Ag4Au3 (#71), +2.25% uniaxial strain along [100] / DFT-r2SCAN / volume: 17.5 Å³/atom
CoHfSi (#62), -1% biaxial strain in the (010) plane / DFT-r2SCAN / longest distance from Co to its first shell of neighbours: 2.424 Å / strain normal to the (010) plane: 0.838 %
AgAlY (#187) / DFT-PBEsol / lowest optical phonon at the zone centre (negative if imaginary): 68.30 cm⁻¹
AsB5P2Sb2 (#44) / PET-OMAD-S (machine-learned potential) / lowest optical phonon at the zone centre (negative if imaginary): 94.57 cm⁻¹
Ni2RuSi5Ti (#156) / PET-OMat-S (machine-learned potential) (remark: without LO-TO splitting) / highest zone-center phonon: 350 cm-1
BePb5S3Se3 (#156), on the lattice of Hg5BeS3Se3 / DFT-PBEsol / theoretical band gap: 0.42 eV
La2SSb2Sc4 (#8) / DFT (LDA) / density of states within about 0.2 eV of the Fermi level: 1.041 states/eV per atom
C22H12N2O2S (P-1) / rVV10 (remark: without LO-TO splitting) / highest zone-center phonon: 3179 cm-1
Ge2Hf3 (#127), +6.75% shear strain between [001] and [110] / DFT-r2SCAN / density of states within about 0.2 eV of the Fermi level: 0.614 states/eV per atom / energy relative to the unstrained cell: 29.12 meV/atom / shear stress: 7.344 GPa
Ag2S2SnTe (#44) / DFT-r2SCAN (remark: doubtful) / hole mass (harmonic mean over directions): 0.191 m_e
CInNbTa (#164) / DFT-PBEsol / formation energy: -0.49 eV/atom
SrPbCo4C4 (I422) / MACE-MPA-0 (machine-learned potential) (remark: without LO-TO splitting) / highest zone-center phonon: 905 cm-1
NbS6TiV (#8), -1.5% uniaxial strain along [010] / HSE06+D3(BJ) / largest spin moment on one atom: 1.400 μB
Al2CoFe4 (#166), at 6 GPa / DFT (LDA) / density of states within about 0.2 eV of the Fermi level: 0.780 states/eV per atom / spin polarisation near the Fermi level: 48.27 % / largest spin moment on one atom: 1.961 μB
MgSe2Te2Zn3 (#25) / optB88-vdW / hole mass (harmonic mean over directions): 0.264 m_e
FeMg2O6Ru (#146), R3 order with 23% unlike pairs / MGGAC (remark: doubtful) / magnetic moment: 0.80 μB/atom
Pd2Ru3Ta3 (#47) / DFT-r2SCAN / volume: 15.4 Å³/atom
AlBGa4N6 (#146) / DFT-PBEsol / bulk modulus: 209 GPa
WTa2Se6 (P-6m2) / DFT (LDA) / theoretical band gap: 0.00 eV
InNi6 (#148) / DFT-HSE06 (remark: doubtful: the cell isn't fully relaxed) / volume: 13.1 Å³/atom
Be2STe3Zn2 (#160) / DFT-HSE06 / volume: 23.3 Å³/atom
WTa5Al2 (P-4m2) / PET-OMat-S (machine-learned potential) / bulk modulus: 189 GPa
AuCu2In8Ni (#139) / DFT-PBEsol / volume: 20.8 Å³/atom
GeMn2V (#123), -1.2% biaxial strain in the (100) plane / LDA+SOC / density of states within about 0.2 eV of the Fermi level: 0.893 states/eV per atom / largest spin moment on one atom: 0.507 μB / largest orbital moment on one atom, in size: 0.009 μB